Relaxed structures from a DFT study of the gas-phase protolysis WCl6 + HBr → WBrCl5 + HCl

They can include metastable forms and fragments. Learned potentials proposed many of the starting structures.

A free molecule (1 Br, 5 Cl and 1 W atoms, singlet), relaxed in ωB97X-D3(BJ):
7
pbc="F F F"
W -0.006 -0.007 0.015
Br 0.812 0.936 -2.064
Cl -2.089 0.788 -0.439
Cl 0.499 1.928 1.1
Cl -0.513 -1.947 -1.06
Cl -0.776 -0.892 1.969
Cl 2.073 -0.806 0.478
